## Ga6SeS5 in Cm, +3% biaxial strain in the (100) plane, other dimensions held
PBE+D3(BJ) results
average in-plane normal stress (+ tensile, − compressive): 2.544 GPa

## monoclinic PbSnSeTe in P21/m, no. 11, (100) in-plane biaxial strain of -2.4%
LDA results
average in-plane normal stress (+ tensile, − compressive): -2.771 GPa

## rhombohedral CrCuS2 in R3m, no. 160, (0001) in-plane biaxial strain of +2%
PBEsol results
remark: doubtful
average in-plane normal stress (+ tensile, − compressive): 3.079 GPa

## rhombohedral ZnGaInO4 in R3m, no. 160, +2.4% (0001) biaxial strain, out-of-plane dimension fixed
PBE results
average in-plane normal stress (+ tensile, − compressive): 7.410 GPa

## tetragonal NiTi4P in P4/mcc, no. 124, +1.5% (100) biaxial strain, out-of-plane dimension fixed
PBEsol results
remark: doubtful
average in-plane normal stress (+ tensile, − compressive): 4.768 GPa

## monoclinic TaAlO4 in C2/m, no. 12, (001) in-plane biaxial strain of -3.6%
PBEsol results
average in-plane normal stress (+ tensile, − compressive): -16.23 GPa

## Au3Ag3Sn2 in Amm2, -1.2% biaxial strain in the (001) plane
PBE results
average in-plane normal stress (+ tensile, − compressive): -1.088 GPa

## Sr2AsF in P4/mmm, -3% biaxial strain in the (001) plane, other dimensions held
PBEsol results
average in-plane normal stress (+ tensile, − compressive): -5.251 GPa

## hexagonal MoZrLi2O4 in P-6m2, no. 187, (0001) in-plane biaxial strain of -1.5%
PBEsol results
remark: doubtful
average in-plane normal stress (+ tensile, − compressive): -5.268 GPa

## trigonal Cd2AsCl in P3m1, no. 156, (0001) in-plane biaxial strain of -2.4%
PW91 results
average in-plane normal stress (+ tensile, − compressive): -2.007 GPa

## chalcopyrite ZnSiAs2, (100) in-plane biaxial strain of -2%
PBEsol results
remark: doubtful
average in-plane normal stress (+ tensile, − compressive): -2.705 GPa

## CuP2 in P21/c, +0.5% biaxial strain in the (010) plane
PBE results
remark: doubtful
average in-plane normal stress (+ tensile, − compressive): 0.943 GPa

## monoclinic AlInScN3 in C2/m, no. 12, (100) in-plane biaxial strain of -2.4%
LDA results
average in-plane normal stress (+ tensile, − compressive): -10.63 GPa

## tetragonal ordered W0.75Mo0.25O3 in P4mm, no. 99, +1.6% (001) biaxial strain, out-of-plane dimension fixed
PBE results
average in-plane normal stress (+ tensile, − compressive): 7.513 GPa

## monoclinic Sc4Y3N7 in Cm, no. 8, (001) in-plane biaxial strain of -3%
r2SCAN results
average in-plane normal stress (+ tensile, − compressive): -14.33 GPa

## W2Mo2SeTe7 in P3m1, -2% biaxial strain in the (0001) plane
rev-vdW-DF2 results
average in-plane normal stress (+ tensile, − compressive): -3.392 GPa

## hunchunite (PbAu2), (001) in-plane biaxial strain of +2%
r2SCAN results
average in-plane normal stress (+ tensile, − compressive): 1.301 GPa

## monoclinic ordered Si0.5Ge0.5 in Cc, no. 9, (010) in-plane biaxial strain of -3%
PBEsol results
average in-plane normal stress (+ tensile, − compressive): -5.533 GPa

## hexagonal AlMg14Sb in P-6m2, no. 187, (10-10) in-plane biaxial strain of -2.4%
PBE results
average in-plane normal stress (+ tensile, − compressive): -1.844 GPa

## tetragonal Nb2Hf3O10 in I4/mmm, no. 139, +2.4% (001) biaxial strain, out-of-plane dimension fixed
r2SCAN results
average in-plane normal stress (+ tensile, − compressive): 15.38 GPa

## rhombohedral ordered KCl0.5Br0.5 in R-3m, no. 166, (0001) in-plane biaxial strain of -3%
PBEsol results
average in-plane normal stress (+ tensile, − compressive): -0.784 GPa

## orthorhombic ordered Ge0.8Si0.2 in Imma, no. 74, (001) in-plane biaxial strain of +1.5%
PBEsol results
average in-plane normal stress (+ tensile, − compressive): 1.906 GPa

## Pb2SeTe in Pmc21, +3% biaxial strain in the (100) plane
PBEsol results
average in-plane normal stress (+ tensile, − compressive): 1.514 GPa

## cubic InCuAuCo in F-43m, no. 216, (110) in-plane biaxial strain of -1.2%
LDA results
remark: doubtful
average in-plane normal stress (+ tensile, − compressive): -3.624 GPa